Simulation summary

crystal, space group, system, method, result
LaYGeCl2, P3m1, -, r2SCAN+rVV10 shifted to the HSE06 gap, n∞ 3.23; optical dielectric constant 10.5; n(589 nm) 2.33; long-wavelength birefringence 0.765; birefringence (λ = 589 nm) 1.282; lowest photon energy with direct absorption coefficient α_dir ≥ 1 μm⁻¹ 0.96 eV
Zn2VN3, Cmc2_1, -, r²SCAN, stiffness coefficient c11 268 GPa; stiffness coefficient c12 118 GPa; stiffness coefficient c13 114 GPa; stiffness coefficient c22 265 GPa; stiffness coefficient c23 127 GPa; stiffness coefficient c33 285 GPa
K3Sm2ErS6, C2/m, -, r2SCAN+rVV10, electron effective mass along b 0.50 m_0; electron effective mass along a 0.50 m_0; me* (⊥ ab) 0.72 m_0
SrAg2Au, Cmcm, -, r²SCAN, wavelength of the reflectance dip 530 nm; reflectivity at the dip 60 %
Mn3CrO8, R-3m, -, r2SCAN+U+rVV10, mean combined spin moment of each Mn atom and the polarization it induces 3 Bohr magnetons; mean combined spin moment of each Cr atom and the polarization it induces 2 Bohr magnetons
Pd3AuSb6Te2, R-3, -, r²SCAN, formation energy per atom -0.3 eV/atom
YPt2Ga, P6_3/mmc, -, r²SCAN, DOS at the Fermi level (SOC included) 0.51 per eV per atom
RbMgPdF6, Imma, -, r2SCAN shifted to the HSE06 gap, n∞ 1.60; optical dielectric constant 2.57; n(589 nm) 1.67; long-wavelength birefringence 0.165; birefringence (λ = 589 nm) 0.283; constringence 8.8
KPaTiO5, C2/c, -, r2SCAN + SOC, r²SCAN bandgap including SOC 3.41 eV
CaCuSbSe3, P2_1/m, -, r²SCAN, centre of gravity of the occupied Se 4p states with respect to the top of the valence band -3.26 eV
BiCu3O4, Pm-3n, -, r2SCAN+U, O 2p orbital occupancy per atom 5.1; centre of gravity of the occupied O 2p states with respect to the Fermi energy -4.46 eV
Mg8Pt4B, Fd-3m, -, r²SCAN, unscreened Drude plasma frequency ħω_p 3.12 eV; lowest bulk plasmon energy 8.37 eV; −ε′/ε″ (633 nm) 0.41; solar absorptivity of the opaque material 33 %; luminous transmittance of a 10 nm thick film 24 %; avg. Im ε_inter for λ from 800 to 2500 nm 60
Ce2IrIn8, P4/mmm, -, r²SCAN, stiffness coefficient c11 132 GPa; stiffness coefficient c12 33.8 GPa; stiffness coefficient c13 42.4 GPa; stiffness coefficient c33 118 GPa; stiffness coefficient c44 44.1 GPa; stiffness coefficient c66 38.4 GPa
AuGeP, R3m, -, r²SCAN, modulus of elasticity in shear 37.2 GPa; Young's modulus E 96.1 GPa; Poisson ratio (ν) 0.29; calculated density 7.63 g cm⁻³; bulk modulus B 67.7 GPa; AU 3.7
Rh2CuGa, P4/mmm, -, r²SCAN, electric field gradient Vzz at Ga 1.69 ×10²¹ V/m²; (Vxx − Vyy)/Vzz at the Ga site 0.00; absolute value of the nuclear quadrupole coupling constant of gallium 6.99 MHz; Ga NQR frequency ν_NQR (highest line) 3.50 MHz
CuIn3As2Se2, P-4m2, -, r2SCAN+rVV10, imaginary dielectric function ε2 (interband only) at 0.5 eV 3.2; imaginary dielectric function ε2 (interband only) at 0.75 eV 2.9; imaginary dielectric function ε2 (interband only) at 1 eV 2.9; imaginary dielectric function ε2 (interband only) at 1.25 eV 4.0; imaginary dielectric function ε2 (interband only) at 1.5 eV 4.8; imaginary dielectric function ε2 (interband only) at 2 eV 5.1
K4Nd3TbSe8, R-3m, -, r2SCAN+rVV10, energy spacing of the two uppermost valence bands 0.00 eV
AlCrSbO6, P4_2nm, -, HSE, computed electronic band gap 2.1 eV
Ba2PdAu3Al4, P-4m2, -, r²SCAN, worst-axis ρ0λ 28.9 ×10⁻¹⁶ Ω m²
BiVO4, Pnna, -, r²SCAN, hole eff. mass (c direction) 1.4 m_0; effective hole mass parallel to a 2.7 m_0; mh* along b 2.7 m_0
HfNF, Pmmn, -, r2SCAN+rVV10, energy spacing of the two uppermost valence bands 1.26 eV
LiAgBr3, Cc, -, r2SCAN+rVV10, avg. Im ε_inter for λ from 800 to 2500 nm 7.2
Hf2Pd, Fd-3m, -, r²SCAN, imaginary dielectric function ε2 (interband only) at 0.5 eV 74; imaginary dielectric function ε2 (interband only) at 0.75 eV 42; imaginary dielectric function ε2 (interband only) at 1 eV 30; imaginary dielectric function ε2 (interband only) at 1.25 eV 27; imaginary dielectric function ε2 (interband only) at 1.5 eV 19; imaginary dielectric function ε2 (interband only) at 2 eV 18
YIr3P2, C2/m, -, r²SCAN, imaginary dielectric function ε2 (interband only) at 0.5 eV 24; imaginary dielectric function ε2 (interband only) at 0.75 eV 17; imaginary dielectric function ε2 (interband only) at 1 eV 16; imaginary dielectric function ε2 (interband only) at 1.25 eV 18; imaginary dielectric function ε2 (interband only) at 1.5 eV 19; imaginary dielectric function ε2 (interband only) at 2 eV 18
SrPd2Sn2, C2/m, -, r²SCAN, volume-normalised absorption cross-section of a small spherical particle in water over 400–700 nm 28 μm²/μm³; volume-normalised absorption cross-section of a small spherical particle in water over 700–1350 nm 6.6 μm²/μm³
Ba2Pd3Si5, Ibam, -, r²SCAN, formation energy per atom -0.6 eV/atom
Ti3Mn3Ge2Si, P-62m, -, r²SCAN, average Ti Bader charge 1.30 e; average Mn Bader charge 0.15 e; average Ge Bader charge -1.56 e; average Si Bader charge -1.24 e
LuCuAl, P-62m, -, r²SCAN, worst-axis ρ0λ 15.4 ×10⁻¹⁶ Ω m²
La2In3Si, Pmm2, -, r²SCAN, width of the hyperbolic frequency range 0.00 eV; avg. Im ε_inter for λ from 800 to 2500 nm 26
Ba8IrZn2, C2/m, Ir-193 Mossbauer data, r2SCAN+rVV10, Ir IS vs. Ir metal 3.39 mm/s
Ba2SrPbS4, Imma, -, r2SCAN+rVV10 shifted to the HSE06 gap, n∞ 2.36; optical dielectric constant 5.55; n(589 nm) 2.51; long-wavelength birefringence 0.024; birefringence (λ = 589 nm) 0.035; constringence 12
K5InMo4O16, C2/c, -, r²SCAN, K 3p orbital occupancy per atom 6.0; centre of gravity of the occupied K 3p states with respect to the top of the valence band -10.91 eV; In 5s orbital occupancy per atom 0.5; centre of gravity of the occupied In 5s states with respect to the top of the valence band -5.10 eV; In 5p orbital occupancy per atom 0.7; centre of gravity of the occupied In 5p states with respect to the top of the valence band -3.54 eV